First-principles data

DFT (PBEsol) predicts that Ti3Fe4Ga in P4/mmm (+3% biaxial strain in the (001) plane) has a cell volume per atom of 12.7 A^3/atom.
HISS gives InPd4BiSb2 in Cc (remark: doubtful: it includes the strain energy of another functional's geometry) a relative energy E_rel (reference: Imm2 ordering) of -15.97 meV atom⁻¹.
r2SCAN meta-GGA gives Ta3C4 in Immm (remark: doubtful: the cell's symmetry or starting geometry may have kept it from a lower structure) a ρ of 13.44 g cm⁻³, a mean nearest-neighbour (NN) spacing of 1.992 Å, an a-axis length of 2.943 Å, a cell parameter along the b axis of 3.834 Å, a unit-cell edge length c of 12.94 Å and a mean distance between the C site and its first-shell neighbors of 2.047 Å.
DFT (PBEsol) predicts that ordered Ba₀.₅Ca₀.₅AuAs in P3̄m1 has a cell volume per atom of 24.2 A^3/atom.
PET-OMat-S (machine-learned potential) predicts that ZnSn₂Se₃ in Immm has a frequency of the lowest Γ-point optical mode (negative values denote imaginary frequencies) of -91.44 cm⁻¹.
DFT (PBEsol) gives CoF₃ in Pm3̄m a bulk modulus K of 88 GPa.
SevenNet-0 (machine-learned potential) gives Sr5Bi2OTe in P4/mmm (on the lattice of Sr5Bi2OSe) a second-order elastic constant C11 of 73.65 GPa, a second-order elastic constant C12 of 31.84 GPa, a second-order elastic constant C13 of 22.67 GPa, a second-order elastic constant C33 of 63.36 GPa and a second-order elastic constant C44 of -1.55 GPa.
optB88-vdW predicts that RhLi₇ in Fm3̄m has a cell volume per atom of 15.4 A^3/atom.
DFT (PBEsol) gives AgTlO₂ in R3̄m an electronic DOS in a window of about ±0.2 eV centered on the Fermi energy of 0.254 states/eV per atom, a Fermi-surface average of vF of 2.340 10⁵ m/s, a polycrystalline shear modulus in the Voigt-Reuss-Hill approximation of 19.32 GPa, an E_VRH of 54.54 GPa, a second-order elastic constant C11 of 122.0 GPa and a second-order elastic constant C12 of 69.25 GPa.
PET-OMat-S (machine-learned potential) gives PtPdIn₄ in P4/mmm a frequency of the lowest Γ-point optical mode (negative values denote imaginary frequencies) of 75.58 cm⁻¹.
revTPSS predicts that NbIr2Al5 in I4/mmm has an electronic DOS in a window of about ±0.2 eV centered on the Fermi energy of 0.126 states/eV per atom.
r2SCAN meta-GGA predicts that TiTa₃C₃Si in R3m has a theoretical band-gap energy of 0.00 eV.
r2SCAN meta-GGA gives IrCoCu₂Al₆ in P3̄m1 (P3̄m1 ordered phase, 33% dissimilar pairs) a ρ of 6.154 g cm⁻³, a mean nearest-neighbour (NN) spacing of 2.432 Å, an a-axis length of 4.096 Å and a unit-cell edge length c of 20.06 Å.
HSE06@PBE gives PbCdS₂ in P3m1 a theoretical band-gap energy of 1.83 eV.
LDA+U gives C₁₄H₈Fe₂N₆O₄S₄ in P1̄ a largest atomic spin magnetic moment of 3.044 μB.
rMGGAC gives FeCo3N in Pm-3m (+1.2% uniaxial strain along [110]) an electronic DOS in a window of about ±0.2 eV centered on the Fermi energy of 0.563 states/eV per atom, a spin polarization ratio near the Fermi energy of -81.57 % and a largest atomic spin magnetic moment of 3.291 μB.
DFT (PBEsol) gives Sc₄Pt₂PdNi in R3̄m (P = 4 GPa) a cell volume per atom of 16.4 A^3/atom.
PET-OMat-S (machine-learned potential) gives AgGaS₂ in P3m1 a second-order elastic constant C11 of 14.38 GPa, a second-order elastic constant C12 of 136.2 GPa, a second-order elastic constant C13 of 45.89 GPa, a second-order elastic constant C33 of 158.8 GPa and a second-order elastic constant C44 of 1.95 GPa.
PET-OMat-S (machine-learned potential) gives La2BiTe in Cmme (+1.5% biaxial strain in the (001) plane) a cell volume per atom of 36.1 A^3/atom.
MACE-MPA-0 (machine-learned potential) gives IrGe2 in C2/m a polycrystalline shear modulus in the Voigt-Reuss-Hill approximation of 60.19 GPa, an E_VRH of 159.4 GPa, a Voigt-Reuss-Hill Poisson ratio ν_VRH of 0.324, a polycrystalline longitudinal sound velocity of 4.577 km/s, a speed of sound (shear waves, polycrystal) of 2.334 km/s and a θD from the mean sound velocity of 303.4 K.
PET-OMat-S (machine-learned potential) predicts that GePb4C4Sn in I-4 has a second-order elastic constant C44 of 60.95 GPa, a Voigt-Reuss-Hill Poisson ratio ν_VRH of 0.231, a polycrystalline longitudinal sound velocity of 4.006 km/s, a speed of sound (shear waves, polycrystal) of 2.369 km/s and a θD from the mean sound velocity of 284.2 K.
rVV10 gives Rh₅Mn in P3̄m1 a formation energy of 0.00 eV per atom.
r2SCAN0 predicts that ordered Mg₀.₄Cd₀.₄Zn₀.₂Se in Imm2 (using the Mg₂Cd₂ZnS₅ cell parameters) has a theoretical band-gap energy of 3.87 eV.
HSE06@PBE gives In₃Ga₂AlP₆ in Pm (applied [010]–[100] shear of +6.75%) a theoretical band-gap energy of 1.65 eV.